With DFT (PBEsol), we obtain for Rh3NiGa2 [P-3m1] a N(E) within ~0.2 eV of EF of 0.933 states/eV per atom, an isotropic shear modulus μ (Hill approximation) of 71.92 GPa, an E_Hill of 194.7 GPa, an elastic tensor component C11 of 358.7 GPa, an elastic tensor component C12 of 179.3 GPa and an elastic tensor component C13 of 139.3 GPa.

Calculations on Pd2AgSn [P4/mmm] with DFT-LDA yield a N(E) within ~0.2 eV of EF of 0.409 states/eV per atom.

With r2SCAN meta-GGA, we obtain for ε-TaN [P-62m] (under an applied pressure of 4 GPa) a N(E) within ~0.2 eV of EF of 0.084 states/eV per atom.

Calculations on Pd3Au [I4/mmm] (under biaxial strain of -1.5% in the (100) plane) with SCAN+rVV10 yield a N(E) within ~0.2 eV of EF of 1.427 states/eV per atom, a mean Fermi speed of 2.575 10⁵ m/s, an energy difference ΔE with respect to the unstrained lattice of 2.179 meV/atom and a ⟨σ∥⟩ (tension positive) of -1.722 GPa.

With r2SCAN meta-GGA, we obtain for AuGa [P21/m] (cell parameters taken from AuSn) a N(E) within ~0.2 eV of EF of 0.331 states/eV per atom and a mean Fermi speed of 9.360 10⁵ m/s.

With r2SCAN meta-GGA, we obtain for V3Mo5 [P4/mmm] (under an applied pressure of 4 GPa) (remark: doubtful: the average over energy may be far from the value at the Fermi level itself, and can even change the other way) a N(E) within ~0.2 eV of EF of 0.538 states/eV per atom.

With AM05, we obtain for TiMoCN [R-3m] a N(E) within ~0.2 eV of EF of 0.500 states/eV per atom.

Calculations on Mg2Pb3 [R-3m] with DFT (PBEsol) (remark: doubtful) yield a N(E) within ~0.2 eV of EF of 0.495 states/eV per atom.

Calculations on RuPt2Al4 [R-3m] with r2SCAN meta-GGA yield a N(E) within ~0.2 eV of EF of 0.252 states/eV per atom.

Calculations on V4N [Cmmm] with HSE06 hybrid DFT yield a N(E) within ~0.2 eV of EF of 0.374 states/eV per atom.

With r2SCAN meta-GGA, we obtain for Ba4Hg [I4/m] (cell parameters taken from Ba4Zn) a N(E) within ~0.2 eV of EF of 1.093 states/eV per atom.

Calculations on La2AuSb [P4/mmm] with r2SCAN meta-GGA yield a N(E) within ~0.2 eV of EF of 0.977 states/eV per atom, a mean Fermi speed of 2.946 10⁵ m/s, an unscreened plasma energy averaged over polarisation directions of 3.414 eV, a bare in-plane plasma frequency ωp,ab of 3.434 eV, a c-axis unscreened plasma energy of 3.375 eV and a ρ0λ averaged over transport directions of 18.69 10⁻¹⁶ Ω m².

Calculations on La2Ir2Zn [Immm] with r2SCAN+rVV10 yield a N(E) within ~0.2 eV of EF of 0.636 states/eV per atom.

With DFT (PBEsol), we obtain for InAsO2 [R-3m] a N(E) within ~0.2 eV of EF of 0.151 states/eV per atom, a mean Fermi speed of 10.70 10⁵ m/s, an isotropic shear modulus μ (Hill approximation) of 50.09 GPa, an E_Hill of 133.2 GPa, an elastic tensor component C11 of 180.5 GPa and an elastic tensor component C12 of 87.74 GPa.

Calculations on RhCu2Al4 [Cmmm] with r2SCAN+SOC yield a N(E) within ~0.2 eV of EF of 0.228 states/eV per atom.

Calculations on BaPtZn2Sn [I4mm] with BLYP yield a N(E) within ~0.2 eV of EF of 0.503 states/eV per atom.